First-principles data

When a 6-atom Mo cluster on monolayer h-BN (unreacted with the surface) is calculated with r2SCAN+rVV10 (remark: this method missed its lab check), the energy of the heaped or upright form less the flat-lying form is -2.60 eV.
We ran RPBE on rescaled r2SCAN geometries on a freestanding 0.66 nm (111) film of ZrN (zirconium mononitride) [Fm-3m] (5 atomic layers thick, Zr-terminated top and bottom, current in the [10-1] direction at 300 K) (remark: not checked against measurements) and found that its ballistic conductance per unit width at E − E_F = -0.2 eV is 5.48 G₀/nm, its ballistic conductance per unit width at E − E_F = -0.1 eV is 5.76 G₀/nm, its ballistic conductance per unit width at E − E_F = +0.1 eV is 3.65 G₀/nm and its ballistic conductance per unit width at E − E_F = +0.2 eV is 4.62 G₀/nm.
When a C atom (bonded to 3 H and O) of intact adsorbed MeOH on bare monoclinic HfO2(001) (coverage 0.95 per nm²) is calculated with PBEsol ΔSCF on r2SCAN+rVV10 geometries (remark: not checked against measurements; the surface is metastable, as it has a lower form; at best metastable, as a reacted form is lower), the C 1s binding energy shift relative to C bonded to 3 H and O in gas-phase methanol is -0.08 eV.
We ran ωB97M-V/SMD//B3LYP-D4 on aqueous Si-O scission with OH⁻ as the etching species (SiF3-OSi(OH)2F cluster for SiO2) (extra explicit waters: 3, etchant: 1 M, mechanism: associative) (remark: this method missed its lab check) and found that its maximum Gibbs energy rise from the reactants or any minimum to a later transition state at 25 °C is 70.2 kJ mol⁻¹ and its log10 of the pseudo-first-order Eyring rate constant per bond in s⁻¹ at 25 °C and 1 mol/L etchant is 0.5.
When a Pca2_1 HfO2(001) ferroelectric capacitor with Si-terminated CoSi2(001) electrodes under short-circuit boundary conditions (single-domain film of 8 cation layers, abrupt interfaces, fluorite CoSi2 coherently strained to the film, cubic fluorite as the polarization reference) is calculated with r2SCAN+rVV10 (remark: the same calculation in HSE06 missed its lab check; the electrode is strained by up to 5.6%), the n-type SBH (polarization away from the interface) is 1.88 eV, the electron injection barrier at the electrode to which the polarization points is 1.78 eV, the hole barrier Φ_h at the interface with negative bound polarization charge is 3.06 eV and the depth of the valence-band maximum below the electrode Fermi level (P toward the interface) is 3.16 eV.
When the (102) facet of Ni2Si (dinickel silicide) [Pnma] (outer planes as cut: Ni/Ni2/Ni/Ni at depths of 0.0/0.5/0.7/0.8 Å, axes: 5.0 × 3.7 × 7.0 Å) is calculated with optB88-vdW//rev-vdW-DF2 (remark: not checked against measurements), the surface energy per unit area (at mid-range chemical potentials) is 2.58 J/m2.
We ran PBE0-D3(BJ) on r2SCAN+rVV10 geometries on the reaction Si-O + HBr → Si-Br + H-O of one molecule with one Si-O bond in hybrid organosilica glass (SiCOH) with CH2 substituted for one in four bridging oxygens (simulation cell Si32C16O48H32) (single site chosen for a low-energy transition state: bond length 1.63 Å, Si under attack with 3 O and 1 C neighbors, departing O with 2 Si neighbors and a bond angle of 130°) (remark: barely checked against measurements; the glass is a bond-switching model; probably about 0.2 eV too low, to judge by coupled cluster on molecules; the attacked bond doesn't fully break) and found that its energy of the activated complex relative to the free gas and the bare glass is 0.79 eV and its energy barrier relative to the most stable pre-reaction complex at the bond is 1.08 eV.
We ran rev-vdW-DF2 on the HCHO/Rh(111) adsorption system (remark: this method missed its lab check) and found that its E_ad (negative = bound) is -1.13 eV and its E_form (ref. CH4(g), H2O(g), H2(g)) is 1.20 eV.
When the gas-phase reaction Mn(dmae)2 → Mn(dmae) + dmae (dmae: 2-dimethylaminoethoxo) is calculated with r2SCAN-D4//PBE0-D3(BJ) (remark: not checked against measurements; the functionals disagree widely), the bond-breaking enthalpy at 298 K is 386.0 kJ mol⁻¹.
When a peroxide defect (q = +2) formed by hole self-trapping in amorphous In-Zn oxide with In:Zn = 2:1 (on atoms within a few Å of an O site at the top of the valence band, originally bonded to Zn at 1.91 Å, Zn at 2.13 Å, In at 2.14 Å, In at 2.18 Å) is calculated with r²SCAN (remark: a learned potential made the glass; not checked against measurements, and a related check on crystals missed; one site in one model; includes a lasting rearrangement of the glass), the (2+/0) charge transition level below the CBM is 0.82 eV and the (2+/0) charge transition level above the VBM is 0.06 eV.
When the reaction CClBr(g) + e⁻ → CCl⁺(g) + Br(g) + 2e⁻ is calculated with CCSD(T)//ωB97X-D3(BJ), the thermodynamic threshold (T = 0 K) is 11.37 eV.
When the reaction O-H* + MoO2Cl2 → O-MoO2Cl* + HCl at a full inhibitor layer of (dimethylamino)trimethylsilane (bound by SiMe3(NMe2) + H* → SiC3H9* + C2H7N; 2.7 per nm²), less one molecule per cell, on OH-terminated a-WO3 (4.1 OH/nm²) as a model for tungsten native oxide (1.46 nm² supercell, gas pressure 10 Pa) is calculated with transition-state theory on ωB97M-V//r2SCAN+rVV10 (remark: not checked against measurements; one patch of a glass that a learned potential made; with estimated vibrations), the lg(r_net / s⁻¹) per site, competing pathways excluded, T = 250 °C is -8.7, the lg(r_net / s⁻¹) per site, competing pathways excluded, T = 400 °C is -7.0 and the lg(r_net / s⁻¹) per site, competing pathways excluded, T = 550 °C is -5.9.
When the ligand redistribution MoF6(g) + TiCl4(g) → MoClF5(g) + TiCl3F(g) is calculated with PW6B95-D3(BJ)//ωB97X-D3(BJ) (remark: not checked against measurements), the enthalpy of the singlet transition state for step 2 of 2 relative to the separated reactants at 298 K is 35.8 kJ mol⁻¹.
When an O atom (neighbours Zn at 1.82 Å (which has 3 O), In at 2.11 Å (6 O), In at 2.21 Å (5 O), In at 2.36 Å (5 O); 2.58 Å from the defect) at an O vacancy holding two H (charge 0; as two H on metals; the missing O was bonded to 3 In and 1 Zn; nearest metals In at 2.0 Å, In at 2.2 Å, In at 2.3 Å, Zn at 3.1 Å and Ga at 3.6 Å) in amorphous In-Ga-Zn-O (In:Ga:Zn = 2:1:1) is calculated with LAK ΔSCF on r2SCAN geometries (remark: not checked against measurements; a learned potential made the glass), the O 1s core-level shift (CLS) from the mean O binding energy in the pristine film is 0.32 eV.
We ran ωB97M-V//ωB97X-D3(BJ) on loss of neutral O2CH on electron ionization of gas-phase Ru(O2CH) to leave Ru⁺ and 2 free electrons (remark: not checked against measurements; an atom's spin-orbit lowering may be too small) and found that its thermodynamic threshold (T = 0 K) is 10.90 eV.
We ran LAK on r2SCAN geometries on an O atom (bonded to 3 In; 3.54 Å from the defect) at an O vacancy holding one H (charge +1; as H on metal; the missing O was bonded to 4 In; nearest metals In at 2.0 Å, In at 2.3 Å, In at 2.6 Å, In at 2.6 Å and In at 3.5 Å) in amorphous In-Ga-Zn oxide (In:Ga:Zn = 4:1:1) (remark: such values missed their lab check; a learned potential made the glass) and found that its NQCC C_Q for ¹⁷O is 3.03 MHz.
When the reaction MoO2(acac)2(g) + 4/3 O3(g) → Mo(s) + 10 CO(g) + 7 H2(g) (acac: acetylacetonate) is calculated with ωB97M(2) with measured sublimation enthalpies (remark: the same calculation in ωB97M-V missed its lab check), the heat of reaction at 298 K (ΔH) is -0.60 eV.
When the reaction N-H* + HfCp(NMe2)3 → N-Hf(C5H5)(NMe2)2* + HNMe2 (HfCp(NMe2)3 = (cyclopentadienyl)tris(dimethylamido)hafnium) at a full inhibitor layer of butylamine (bound by BuNH2 → C4H11N*; 1.7 per nm²), less one molecule per cell, on a-Si3N4 with 4.3 NH2/nm² and 4.3 NH/nm² (1.16 nm² supercell, gas pressure 10 Pa) is calculated with transition-state theory on optB88-vdW//r2SCAN+rVV10 (remark: not checked against measurements; a spectator ligand has slipped on or left its metal; its edge-sharing tetrahedra may be unusually reactive; one patch of a glass that a learned potential made; the slab has a lower form; with estimated vibrations), the lg(r_net / s⁻¹) per site, competing pathways excluded, T = 150 °C is -1.4, the lg(r_net / s⁻¹) per site, competing pathways excluded, T = 250 °C is -1.2 and the lg(r_net / s⁻¹) per site, competing pathways excluded, T = 350 °C is -1.8.
When H on O's site in wurtzite BeO [P63mc] is calculated with DD-RSH-CAM (remark: the carriers may be the host's own; a further charge may be stable; this method missed its lab check), the maximum stable charge state, q_max is 1 e and the lowest stable charge state is -1 e.
When the gas-phase dissociative electron attachment e⁻ + styrene → C8H7⁻ (SMILES [CH]=Cc1ccccc1) + H is calculated with ωB97M-V//ωB97X-D3(BJ) (remark: not checked against measurements), the thermodynamic threshold (T = 0 K) is 3.46 eV.
When a cyclopentadiene molecule adsorbed on the (111) face of copper is calculated with RPBE//rev-vdW-DF2 (remark: the same calculation in rev-vdW-DF2 missed its lab check), the E_ad (negative = bound) is 0.63 eV and the formation energy with CH4(g) and H2(g) as reference states is 7.13 eV.
We ran RPBE on rescaled rev-vdW-DF2 geometries on a layer of atomic O on the Ru(0001) surface (5.2 O atoms per nm²) (remark: the same calculation in rev-vdW-DF2 missed its lab check on pure metals) and found that its mean adsorption energy per O atom (O taken from gaseous H2O minus H2, negative if exothermic) is -0.03 eV.
When RuCl(CO)(ads) → RuCl(ads) + CO(ads) on RuAl(100) (Al termination, C precoverage 5.6 nm⁻²) (slab area 1.07 × 10⁻¹⁴ cm² per cell) is calculated with RPBE//rev-vdW-DF2 (remark: this method puts whole depositions too far uphill; the surface itself rearranges; the layer rearranges into a higher form than its reference, and a lower one may exist), the reaction energy with each species adsorbed separately is 0.11 eV.
When interstitial Li in Al7InN8 [Cm] (alloy with an ordered atomic arrangement) is calculated with DD-RSH-CAM (remark: a lower state may be missing; this method missed its lab check), the maximum stable charge state, q_max is 1 e and the lowest stable charge state is 0.00 e.